Simulation summary

rock-salt MgO with 1 Zn for Mg in 16 formula units, stress-free by DFT (LDA) (remark: not checked against measurements) → energy ΔE relative to a phase-separated mixture of 0.937 MgO (B1) and 0.063 ZnO (B4) 10.5 meV per formula unit